Computed values

Task: estimate the r2SCAN result for Ba4Pd5Zn3 in Amm2.
Answer: crystal density 7.79 g/cc, energy above the convex hull of competing phases 119 meV/atom, cohesive energy per atom 3.22 eV/atom and DOS at the Fermi level 0.45 per eV per atom

Q: What does G₀W₀@HSE06 give for NaLiS in P4/nmm?
A: The smallest direct quasiparticle gap from G0W0 on top of HSE06 is 5.48 eV and the difference between the lowest direct and fundamental band gaps (E_dir − Eg) from G₀W₀ on top of HSE06 is 0.00 eV.